At the HISS level, CaRaSe₂ in R3̄m, rhombohedral shows a calculated bandgap energy of 3.12 eV.
At the LDA level, TiSiC₂ in P4̄m2, tetragonal (+1% uniaxial deformation along [001]) shows a calculated bandgap energy of 0.15 eV.
At the HSE06 level, Hg₄PbSe₂Te₃ in I4̄m2, tetragonal shows a calculated bandgap energy of 0.50 eV.
According to AK13, CdHfO3 in R-3 has a calculated bandgap energy of 4.35 eV.
At the HSE06 level, AgLi₂PO₄ in I4̄2m, tetragonal shows a calculated bandgap energy of 3.96 eV.
At the DD-RSH-CAM level, BaCu2HfS4 in I222 shows a calculated bandgap energy of 3.04 eV.
According to HSE06, zinc-blende ZnS in F-43m (-1% biaxial strain in the (111) plane) has a calculated bandgap energy of 3.42 eV. Experiment gives unstrained ZnS (β, zincblende, F-43m) a band gap of 3.84 eV.
According to optB88-vdW, Y₄C₂SbAs in P6̄m2, hexagonal has a calculated bandgap energy of 0.00 eV.
According to HSE06, SnMgPb₂Te₄ in R3m, rhombohedral (under biaxial strain of -1% in the (112̄0) plane) has a calculated bandgap energy of 0.62 eV.
According to TM, SnGa₂S in I4̄2d, tetragonal has a calculated bandgap energy of 0.50 eV.
At the r2SCAN level, BaB2SnO6 in R-3 shows a calculated bandgap energy of 4.58 eV.
According to DD-RSH-CAM, ZnMg₂C₃N₆ in C2/m, monoclinic has a calculated bandgap energy of 5.73 eV.
At the HSE06 level, Zn₅MgTe₆ in P3m1, trigonal (+1.6% (101̄0) biaxial strain, out-of-plane dimension fixed) shows a calculated bandgap energy of 2.06 eV.
According to r²SCAN+D3(BJ), Ga₂Mg₂S₂Se₃ in P3̄m1, trigonal has a calculated bandgap energy of 1.22 eV.
According to optB88-vdW, Ca₂GeSiN₄ in I4̄, tetragonal has a calculated bandgap energy of 3.57 eV.
At the LDA level, ZrSc₄C₄ in I4/m, tetragonal shows a calculated bandgap energy of 0.00 eV.
At the ωB97X level, tetragonal rutile SnO₂ (under biaxial strain of -0.75% in the (100) plane) shows a calculated bandgap energy of 7.92 eV. When unstrained SnO2 (tetragonal, P42/mnm) is measured, the band gap is 3.6 eV.
According to r²SCAN+SOC, BaIrCl6 in R-3m has a calculated bandgap energy of 0.27 eV.
According to BLYP, Al₃Ga₂P₃As₂ in R3m, rhombohedral (+1% (0001) biaxial strain, out-of-plane dimension fixed) has a calculated bandgap energy of 1.20 eV.
According to r²SCAN+SOC, Al₃InP₂Sb₂ in Cm, monoclinic (under biaxial strain of -1% in the (001) plane) has a calculated bandgap energy of 1.13 eV.
At the mBEEF level, W₄HfSc in F4̄3m, cubic shows a calculated bandgap energy of 0.00 eV.
At the PBEsol level, ScInS2 in P63/mmc shows a calculated bandgap energy of 0.28 eV.
At the WC level, Sn₂Ru₂ZrHf in P4̄m2, tetragonal shows a calculated bandgap energy of 0.00 eV.
According to SCAN, Nb2VS3 in R32 has a calculated bandgap energy of 0.00 eV.